DFT results

Formula; System; Theory; Remark; Electric quadrupole coupling constant C_Q of the O-17 nucleus [MHz]; EFG tensor asymmetry
amorphous InGaZnO4; O atom (bonded to 1 In, 1 Ga and 2 Zn at 1.88 to 2.23 Å), defect-free, quenched sample 3; DFT-r2SCAN; "such values missed their lab check; a learned potential made the glass"; -2.95; 0.80